DFT results

gaseous CuCl(NH2)⁺, singlet, rearranged, cation of: amidochlorocopper
functional: ωB97X-D3(BJ)
Cu-Cl distance: 2.998 Å
Cu-N distance: 1.971 Å

the reactant complex of the gas-phase ligand exchange CuCl + SiH2I2 → CuI + SiH2ClI, singlet
functional: ωB97X-D3(BJ)
Cu-Cl distance (bond that the reaction breaks): 2.10 Å
Cu-Cl Mayer bond order (bond that the reaction breaks): 0.94
Si-I distance (bond that the reaction breaks): 2.48 Å
Si-I Mayer bond order (bond that the reaction breaks): 0.94
Cu-I distance (bond that the reaction forms): 2.46 Å
Cu-I Mayer bond order (bond that the reaction forms): 0.63

gaseous CuCl⁺, doublet, cation of: copper monochloride
functional: ωB97X-D3(BJ)
Cu-Cl distance: 2.102 Å

gaseous CuCl(N2)⁻, doublet, anion of: chloro(dinitrogen)copper
functional: ωB97X-D3(BJ)
Cu-Cl distance: 2.150 Å
Cu-N distance (center to ligand): 1.894 Å
Cl-Cu-N angle: 174 degrees

gaseous CuCl(SMe2)⁻, doublet, rearranged, anion of: chloro(dimethyl sulfide)copper
functional: ωB97X-D3(BJ)
Cu-Cl distance: 2.220 Å
Cu-S distance: 2.222 Å

bimolecular gas-phase insertion step SiH$_{2}$ + CuCl → Cu(SiH$_{2}$Cl)
functional: ωB97X-D3(BJ)
Cu-Cl distance (broken bond, in the product): 3.55 Å
Cu-Cl Mayer bond order (broken bond, in the product): 0.03
Cu-Si distance (new bond in the product): 2.25 Å
Cu-Si Mayer bond order (new bond in the product): 1.06
Si-Cl distance (new bond in the product): 2.09 Å
Si-Cl Mayer bond order (new bond in the product): 1.06

metathesis reaction CuCl + Al(C$_{2}$H$_{5}$)$_{3}$ → Cu(C$_{2}$H$_{5}$) + Al(C$_{2}$H$_{5}$)$_{2}$Cl in the gas phase
functional: ωB97X-D3(BJ)
Cu-Cl distance (reacting bond in the first reactant): 2.08 Å
Cu-Cl Mayer bond order (reacting bond in the first reactant): 0.94
Hirshfeld charge on the Cu in the first reactant: 0.42 e
Al-C distance (reacting bond in the second reactant): 1.96 Å
Al-C Mayer bond order (reacting bond in the second reactant): 1.03
Hirshfeld charge on the Al in the second reactant: 0.57 e

gaseous CuCl(NH3)
functional: PBE0-D3(BJ)
Cu-Cl distance (centre to ligand): 2.060 Å
Cu-N distance (centre to ligand): 1.914 Å
intrinsic atomic orbital charge on the central Cu: 0.52 e
Bader charge on the central Cu: 0.50 e

gas-phase protolysis Cu(iPr-amd) + HCl → CuCl + HiPr-amd, HiPr-amd: N,N'-diisopropylacetamidine, iPr-amd: N,N'-diisopropylacetamidinate
functional: ωB97X-D3(BJ)
Cu-Cl distance (new bond in the first product): 2.08 Å
Cu-Cl Mayer bond order (new bond in the first product): 0.94
Hirshfeld charge on the Cu in the first product: 0.42 e
H-N distance (new bond in the second product): 1.01 Å
H-N Mayer bond order (new bond in the second product): 0.98

the gas-phase ligand exchange CuCl + SiH(CH3)3 → CuH + SiCl(CH3)3
functional: ωB97X-D3(BJ)
Cu-Cl distance (reacting bond in the first reactant): 2.08 Å
Cu-Cl Mayer bond order (reacting bond in the first reactant): 0.94
Hirshfeld charge on the Cu in the first reactant: 0.42 e
Si-H distance (reacting bond in the second reactant): 1.49 Å
Si-H Mayer bond order (reacting bond in the second reactant): 0.94
Hirshfeld charge on the Si in the second reactant: 0.36 e

gaseous CuCl(N2), name: chloro(dinitrogen)copper
functional: ωB97X-D3(BJ)
Cu-Cl distance: 2.079 Å
Cu-N distance (center to ligand): 1.868 Å
Cl-Cu-N angle: 180 degrees

pre-reactive complex for gas-phase ligand exchange between CuCl and BH$_{3}$ to form CuH and BH$_{2}$Cl, singlet state
functional: ωB97X-D3(BJ)
Cu-Cl distance (bond that the reaction breaks): 2.10 Å
Cu-Cl Mayer bond order (bond that the reaction breaks): 1.03
B-H distance (bond that the reaction breaks): 1.22 Å
B-H Mayer bond order (bond that the reaction breaks): 0.79
Cu-H distance (bond that the reaction forms): 1.82 Å
Cu-H Mayer bond order (bond that the reaction forms): 0.21